antipolar orthorhombic HfO2 (space group Pbca) in which zirconium substitutes for 50% of the cations by filling consecutive cation layers one at a time (layers normal to b of the polar phase), Hf16Zr16O64 periodic cell, no epitaxial constraint, relaxed lattice / r²SCAN+rVV10 / volume/cation: 33.25 Å^3
Pca2₁ ZrO2 with 3.12% Ge on the cation sites, σ = 0, Zr31GeO64 SQS (one configuration), homogeneous P reversal through P4_2/nmc / r²SCAN+rVV10 / transition-state volume per cation: 33.99 Å^3 / calculated Eg (at the transition state): 4.60 eV
Pca2₁ Hf0.5Zr0.5O2 with 6.25% Ce on the cation sites, ε = +1% (biaxial), (111) film, Hf15Zr15Ce2O64 SQS supercell, uniform P reversal, spacer and polar layers trading places / r²SCAN+rVV10 (remark: another path to the same state is lower) / transition-state volume per cation: 35.69 Å^3 / calculated Eg (at the transition state): 2.47 eV
rock salt AlN with Ca on 16.7% of the cation sites and Zr on 16.7% of the cation sites, stress-free, one quasi-random Al32Ca8Zr8N48 cell / r²SCAN+rVV10 / volume/cation: 20.59 Å^3
polar orthorhombic (Pca21) ZrO2 with Sc on 12.5% of the cation sites and F on 6.25% of the anion sites, stress-free, one quasi-random Zr28Sc4O60F4 cell, uniform polarization reversal with oxygen crossing the cation planes, through Pbcm / r²SCAN+rVV10 / transition-state volume per cation: 33.19 Å^3 / calculated Eg (at the transition state): 4.49 eV
antipolar orthorhombic (Pbca) ZrO2 doped with 3.12 cat.% Sr, charge-compensated by oxygen vacancies on 1.56% of the O sites, epitaxially strained to the (111) plane of the polar phase at -2% biaxial strain, in its own lowest-energy orientation, single Zr31SrO63 SQS / r²SCAN+rVV10 / volume/cation: 33.27 Å^3 / mean in-plane stress (tensile positive): -6.7 GPa
rs-AlN with 12.5 cation% Ca and 12.5 cation% Hf, zero stress, one Al36Ca6Hf6N48 special quasirandom structure (SQS) / r²SCAN+rVV10 / volume/cation: 19.05 Å^3
Ca and Zr co-doped wurtzite AlN (16.7% and 16.7% of cation sites, respectively), (0001) film, equibiaxial strain +3%, one SQS realization, cell contents Al32Ca8Zr8N48 / r²SCAN+rVV10 / volume/cation: 24.98 Å^3 / c/a ratio: 1.461 / mean wurtzite u value: 0.4050 / mean in-plane stress (tensile positive): 7.6 GPa
Hf0.5Zr0.5O2 in the orthorhombic Pbcn structure with 6.25% Sc and 6.25% Ta substitution on the cation sublattice, zero stress, one Hf14Zr14Sc2Ta2O64 special quasirandom structure (SQS) / r²SCAN+rVV10 / volume/cation: 36.46 Å^3
Mg and Zr co-doped wurtzite AlN (16.7% and 16.7% of cation sites, respectively), (0001) film, equibiaxial strain -3%, one SQS realization, cell contents Al32Mg8Zr8N48 / r²SCAN+rVV10 / volume/cation: 22.20 Å^3 / c/a ratio: 1.647 / mean wurtzite u value: 0.3778 / mean in-plane stress (tensile positive): -10.8 GPa
Pca2₁ HfO2 with 12.5% Y on cation sites, compensated by vacancies on 3.12% of O sites, all stresses relaxed to zero, one SQS model Hf28Y4O62, homogeneous (not domain-wall) switching with polar and spacer layers swapped / r²SCAN+rVV10 / transition-state volume per cation: 33.85 Å^3 / calculated Eg (at the transition state): 4.44 eV
Zn and Hf co-doped wurtzite AlN (16.7% and 16.7% of cation sites, respectively), (0001) film, equibiaxial strain 0%, one SQS realization, cell contents Al32Zn8Hf8N48 / r²SCAN+rVV10 / volume/cation: 22.60 Å^3 / c/a ratio: 1.573 / mean wurtzite u value: 0.3868 / mean in-plane stress (tensile positive): 0.0 GPa
zinc blende GaN with Mg on 2.08% of the cation sites and O on 2.08% of the anion sites, stress-free, one quasi-random Ga47MgN47O cell / r²SCAN+rVV10 / volume/cation: 22.67 Å^3
antipolar orthorhombic (Pbca) ZrO2 doped with 6.25 cat.% Mg, charge-compensated by oxygen vacancies on 3.12% of the O sites, zero stress, one Zr30Mg2O62 special quasirandom structure (SQS) / r²SCAN+rVV10 / volume/cation: 33.57 Å^3
Mg and Ta co-doped wurtzite AlN (16.7% and 8.33% of cation sites, respectively), zero stress, one Al36Mg8Ta4N48 special quasirandom structure (SQS) / r²SCAN+rVV10 / volume/cation: 21.99 Å^3 / c/a ratio: 1.580 / mean wurtzite u value: 0.3846
Al/Sc co-doped o-HfO2 (nonpolar Pbcn, 6.25 cation% Al, 6.25 cation% Sc, 3.12% of O sites vacant for charge compensation), zero stress, one Hf28Al2Sc2O62 special quasirandom structure (SQS) / r²SCAN+rVV10 / volume/cation: 35.57 Å^3